Computed values

At the r2SCAN meta-GGA level, Ca₂PdScO₆ (calcium palladium scandium oxide) [P2₁/c, no. 14] shows a plasma energy of 1.04 eV, a root-mean-square Fermi velocity of 0.98 ×10⁵ m/s, a ρ0λ product of 51.2 ×10⁻¹⁶ Ω m², an ωp,min of 0.93 eV, a Drude plasma energy (maximum over directions) of 1.14 eV and a ρ × λ (best axis) of 44.7 ×10⁻¹⁶ Ω m².
At the r2SCAN meta-GGA level, Pt₇Zn₁₂ intermetallic [Pbam, no. 55] shows a Pt 5d electron count per atom (filled states) of 9.3, a mean energy of the filled platinum 5d states measured from the Fermi level of -3.71 eV, a Zn 3d electron count per atom (filled states) of 10 and a mean energy of the filled zinc 3d states measured from the Fermi level of -7.64 eV.
At the r2SCAN meta-GGA level, Tb2Ir3Ge5 [Ibam] shows a 400–700 nm absorption cross section per volume of a sphere in water in the small-particle limit of 12 μm²/μm³ and a 700–1350 nm absorption cross section per volume of a sphere in water in the small-particle limit of 6.4 μm²/μm³.
According to r²SCAN+rVV10, CsCuZnTe₂ (cesium copper zinc telluride) [Cmme, no. 67] has an E_hull of 78 meV atom⁻¹, an E_coh of 2.93 eV atom⁻¹, a ρ of 5.31 g/cm^3 and a formation energy per atom including spin-orbit coupling of -0.605 eV atom⁻¹.
At the r2SCAN meta-GGA level, Ag₂SiSe₃ [P2₁/c, no. 14] shows a single-crystal elastic constant C46 of 1.5 GPa.
At the r2SCAN meta-GGA level, Ta2Ni9Cu [P4/mmm] shows a Ta 5d electron count per atom (filled states) of 4.1, a mean energy of the filled tantalum 5d states measured from the Fermi level of -3.69 eV, a Ni 3d electron count per atom (filled states) of 8.8, a mean energy of the filled nickel 3d states measured from the Fermi level of -2.17 eV, a Cu 3d electron count per atom (filled states) of 9.8 and a mean energy of the filled copper 3d states measured from the Fermi level of -2.60 eV.
According to r2SCAN meta-GGA, TbBS₃ [Pna2₁, no. 33] has a mean atoms-in-molecules (AIM) basin volume for Tb of 16.0 Å³, a mean atoms-in-molecules (AIM) basin volume for B of 3.9 Å³ and a mean atoms-in-molecules (AIM) basin volume for S of 25.5 Å³.
According to r²SCAN+U, FrEuW₂O₈ (francium europium tungsten oxide) [C2/c, no. 15] has an atomic volume of 14.3 Å³ per atom.
At the r²SCAN + spin-orbit coupling level, LaH2I [P-3m1] shows a spin-splitting energy ΔE (VB) of 0.00 meV, a valence-band linear Rashba/Dresselhaus spin-splitting coefficient of 0.00 eV Å, a conduction-band spin splitting of 0.00 meV and a conduction band spin splitting parameter αc of 0.00 eV Å.
At the r2SCAN meta-GGA level, MgInGa₆ intermetallic [P4/mmm, no. 123] shows a calculated band gap Eg of 0.00 eV.
At the r2SCAN meta-GGA level, SrIrSn intermetallic [C2/m, no. 12] shows a Sr-site Vzz of -6.89 ×10²¹ V/m², an asymmetry parameter η of the Sr EFG tensor of 0.30, an absolute value of the nuclear quadrupole coupling constant of strontium of 50.8 MHz, a maximum strontium nuclear quadrupole resonance (NQR) frequency of 8.41 MHz, a Sn-site Vzz of 22.4 ×10²¹ V/m² and an asymmetry parameter η of the Sn EFG tensor of 0.65.
According to r²SCAN+rVV10, AgMnTe₃ (silver manganese telluride) [C2/c, no. 15] has an Ag 4d electron count per atom (filled states) of 9.8, a mean energy of the filled silver 4d states measured from the Fermi level of -4.69 eV, a Mn 3d electron count per atom (filled states) of 5.4, a mean energy of the filled manganese 3d states measured from the Fermi level of -3.56 eV, a Te 5s electron count per atom (filled states) of 1.9 and a mean energy of the filled tellurium 5s states measured from the Fermi level of -11.57 eV.